DFT results

CoNi2Mn [R-3m] was studied in GGA-PBEsol, where its magnetization M equals 0.57 μ_B/atom. Within HISS, Be2CuAlTe4 [I-42m] (pressurized to 1.5 GPa) (remark: without LO-TO splitting) is found to have a highest phonon wavenumber at q = 0 (without LO–TO splitting) of 498 1/cm. Within r²SCAN, Zr2NbC2 [C2/c] is found to have a resistivity ρ at 300 K of 28.5 μΩ-cm. Within LDA, stannite Cu2CdSnS4 [I-42m] (+2.4% [001] uniaxial strain) is found to have a calculated Eg of 0.00 eV. As measured, unstrained Cu2CdSnS4 (tetragonal, I-42m) has a band gap of 1.39 eV. Mn3HgS2Te2 [P3m1] was studied in HSE (remark: not the ground state), where its ΔEf equals -0.73 eV atom⁻¹. Within GGA-PBEsol, Ba2PdCuP2 [P-6m2] is found to have an elastic constant C33 of 110.5 GPa, an elastic constant C44 of 34.68 GPa, a direction-averaged Drude plasma frequency of 3.285 eV, a Drude ħω_p (ab-plane component) of 4.021 eV, a c-axis Drude plasma frequency of 0.236 eV and a ρ × λ (directional average) of 30.89 10⁻¹⁶ Ω m². BiMoN3 [Cmcm] was studied in r2SCAN+SOC, where its hole conductivity effective mass (directional harmonic mean) equals 0.850 m_0. Within GGA-PBEsol, wolframite-type InVO4 [P2/c] (+0.75% biaxial strain in the (100) plane) is found to have a static dielectric constant ε0 of 32.2. Within GGA-PBEsol, CsKCd2AsP [C2/m] is found to have a ΔEf of -0.36 eV atom⁻¹. Within PET-MAD-S 1.6 (machine-learned potential), Fr2KYCl6 [Fm-3m] is found to have a bulk elastic modulus of 17 GPa. Hf2ZnN [Cmcm] was studied in PET-OMat-S (machine-learned potential), where its polycrystalline shear modulus in the Voigt-Reuss-Hill approximation equals 92.42 GPa, its polycrystalline Young's modulus (Hill) equals 230.2 GPa, its isotropic Poisson ratio (VRH) equals 0.246, its polycrystalline longitudinal elastic wave velocity vl equals 4.787 km/s, its transverse acoustic velocity vT in polycrystalline form equals 2.780 km/s and its Debye temperature from elastic constants equals 371.2 K. MgZnSi2P4 [I-4] was studied in HLE16 (remark: doubtful), where its conduction-band effective mass equals 0.33 m_0. InAlPAs [R3m] ((0001) biaxial strain, ε = +2%) was studied in GFN1-xTB (tight binding), where its energy difference ΔE with respect to the unstrained lattice equals 6.801 meV/atom and its average of the two in-plane principal stresses (tension taken as positive) equals 2.284 GPa. Within HSE, MgGeAs2 [I-42d] is found to have an a-axis length of 5.967 Å, a c-axis length of 11.11 Å, a density of 4.144 g/cc, a mean nearest-neighbour distance of 2.483 Å and an average distance from Mg to its 4 nearest neighbors of 2.620 Å. BaMgSe2 [P6_3/mmc] was studied in r²SCAN, where its volume equals 27.5 A^3/atom. Within GGA-PBEsol, TaCoRh [C2/m] is found to have a ΔEf of -0.37 eV atom⁻¹.